GFN1-xTB (tight binding) predicts that niobium disulfide in R-3m (under biaxial strain of -1.5% in the (0001) plane) has a near-Fermi-level density of states (DOS, window half-width ≈ 0.2 eV) of 1.034 states/eV per atom, an average Fermi velocity of 2.144 10⁵ m/s, an elastic strain energy of 1.881 meV/atom and an average in-plane stress (tensile positive) of -1.573 GPa.

LAK predicts that AsGa<sub>2</sub>InP<sub>2</sub> in Cm has a calculated band gap of 1.8 eV.

DFT (r2SCAN) gives V2Os in P-3m1 (on the lattice of Nb2Os) a calculated band gap of 0.0 eV.

DFT (PBEsol) gives AlN<sub>2</sub>Sc in I4<sub>1</sub>/amd (under biaxial strain of -0.75% in the (001) plane) an elastic strain energy of 1.548 meV/atom and an average in-plane stress (tensile positive) of -3.189 GPa.

r2SCAN+rVV10 gives At<sub>2</sub>BaCaH<sub>2</sub>O<sub>2</sub> in Cm (remark: doubtful: it includes the strain energy of another functional's geometry) a heat of formation of -2.0 eV atom⁻¹.

revTPSS predicts that FeMgO<sub>4</sub> in Pnc2 (remark: doubtful: it includes the strain energy of another functional's geometry) has a heat of formation of -1.3 eV atom⁻¹.

DFT (PBEsol) predicts that As<sub>2</sub>CaMg<sub>3</sub>N<sub>6</sub> in P1 has a heat of formation of -0.6 eV atom⁻¹.

DFT-LDA predicts that HfTaGa in Ima2 has a near-Fermi-level density of states (DOS, window half-width ≈ 0.2 eV) of 0.424 states/eV per atom.

M05 gives B<sub>2</sub>CS in I-42d a calculated band gap of 3.0 eV.

TM gives AcCuOTe in P4/nmm (under biaxial strain of -1% in the (001) plane) a mean atomic volume of 21 Å³/atom.

hybrid DFT (HSE06) gives AgCuAl2Se4 in I-4 a softest optical mode frequency at q = 0 (negative if unstable) of 45.10 cm^-1.

TASK predicts that Ba4N2HI in R-3m has an electron effective mass m* of 0.73 m0.

PET-OMAD-S (machine-learned potential) predicts that AgMoRu in I4mm has a bulk modulus B of 158 GPa.

r2SCAN+SOC gives Ba<sub>2</sub>O<sub>4</sub>Y in I4/mmm a near-Fermi-level density of states (DOS, window half-width ≈ 0.2 eV) of 1.269 states/eV per atom.

TM predicts that BaFNaS in P4/nmm (+1.2% uniaxial deformation along [001]) has a mean atomic volume of 22 Å³/atom.

DFT (PBEsol) gives Br<sub>6</sub>NiSr in R-3m a heat of formation of -1.0 eV atom⁻¹.

vdW-DF3-opt2 gives Al<sub>2</sub>Ga<sub>2</sub>P<sub>3</sub>Sb in Cmm2 a calculated band gap of 0.5 eV.

DFT (r2SCAN) predicts that CsKS in P4/nmm has a harmonic mean of the directional hole effective masses of 1.857 m0.

SOGGA gives AlAsIn<sub>3</sub>Sb<sub>3</sub> in Pm a Debye temperature derived from elastic moduli of 215.1 K.

mBEEF gives CoPt<sub>8</sub> in I4/mmm (P = 10 GPa) a net spin moment of 0.4 μB per atom.

DFT (r2SCAN) gives Rb<sub>4</sub>Sb<sub>2</sub>Zn in R-3m a harmonic mean of the directional hole effective masses of 1.981 m0.

PET-OMat-S (machine-learned potential) gives AsB<sub>2</sub>Sb in P-4m2 a mean atomic volume of 16 Å³/atom.

DFT (PBEsol) predicts that molybdenum diboride in I4<sub>1</sub>/amd has a resistivity ρ at 300 K of 25 micro-ohm cm. Experiment gives MoB2 (hexagonal, P6/mmm) a resistivity of 45 μΩ cm.

DFT (PBEsol) predicts that Pb4SnS5 in R-3m (on the lattice of Pb4SnSe5) has a calculated lowest direct bandgap of 0.326 eV.

DFT-LDA predicts that InO<sub>3</sub>Sb in R3m (P = 1.5 GPa) (remark: without LO-TO splitting) has a top zone-centre optical mode of 694 cm^-1.

r2SCAN-L gives BNiRh<sub>2</sub>Y in P4/mmm (+1% uniaxial deformation along [100]) a near-Fermi-level density of states (DOS, window half-width ≈ 0.2 eV) of 0.069 states/eV per atom, an elastic strain energy of 1.169 meV/atom and a uniaxial stress (tension positive) of 2.608 GPa.

DFT (PBEsol) gives Tl2PdCl3Br in Amm2 a heat of formation of -0.8 eV atom⁻¹.

hybrid DFT (HSE06) predicts that Ca<sub>6</sub>OSn<sub>2</sub> in Fm-3m has a heat of formation of -1.1 eV atom⁻¹.

DFT-LDA predicts that CsKSSb<sub>2</sub>Se<sub>3</sub> in P1 (under biaxial strain of -1.5% in the (001) plane) has an elastic strain energy of 1.176 meV/atom and an average in-plane stress (tensile positive) of -0.392 GPa.

r2SCAN+D3(BJ) gives ZrTiTe4 in P2/m (+1.2% biaxial strain in the (100) plane) a mean atomic volume of 29 Å³/atom.

hybrid DFT (HSE06) predicts that monoclinic fergusonite lutetium niobate (under biaxial strain of +2% in the (001) plane) has a calculated lowest direct bandgap of 5.463 eV, an elastic strain energy of 5.518 meV/atom and an average in-plane stress (tensile positive) of 3.211 GPa.

hybrid DFT (HSE06) gives PbS<sub>3</sub>SeSn<sub>3</sub> in Cm (remark: doubtful: the cell and its end members may not have kept one structure) a mixing enthalpy with respect to C2/m Pb<sub>4</sub>S<sub>3</sub>Se and C2/m Sn<sub>4</sub>S<sub>3</sub>Se of -4.011 meV/atom.